Calculations on a (0001)-cut slab of B4 (wurtzite, P63mc) ZnO with 6 cationic layers and vacuum on both sides (clean surface) with r²SCAN+rVV10 (remark: not checked against measurements; the relaxation didn't fully converge; it may have no barrier to the lower form; only metastable) yield an effective coordination number (ECoN) of cation layer 1 from the positive polar face of 3.0, an effective coordination number (ECoN) of cation layer 2 from the positive polar face of 3.5, an effective coordination number (ECoN) of cation layer 3 from the positive polar face of 3.6, an effective coordination number (ECoN) of cation layer 4 from the positive polar face of 3.7, an effective coordination number (ECoN) of cation layer 5 from the positive polar face of 3.7 and an effective coordination number (ECoN) of cation layer 6 from the positive polar face of 3.5.

Calculations on a P-3m1 hexagonal La₂O₃ (011̄1) film, free-standing, 6 cation layers (+2% biaxially strained bare slab, indexed to a 3.9 × 3.9 × 6.1 Å cell) with r²SCAN+rVV10 (remark: not checked against measurements) yield an effective CN in cation plane 1, numbered from the surface inward and averaged over both faces of 4.8, an effective CN in cation plane 2, numbered from the surface inward and averaged over both faces of 5.9 and an effective CN in cation plane 3, numbered from the surface inward and averaged over both faces of 5.8.

With r²SCAN+rVV10, we obtain for a free-standing (001) film of 8 cation layers cut from α-PbO2-type (Pbcn) GeO2 (indexed on a 4.3 × 5.3 × 4.8 Å cell, bare) (remark: not checked against measurements) an effective CN in cation plane 1, numbered from the surface inward and averaged over both faces of 4.8.